Simulation summary

Calculations on HoPm₂Rb₃Se₆ (C2/m) with r2SCAN+rVV10 yield a conduction-band effective mass along b of 0.47 m₀, a me* along a of 0.47 m₀ and a conduction-band effective mass normal to the (001) plane of 0.70 m₀.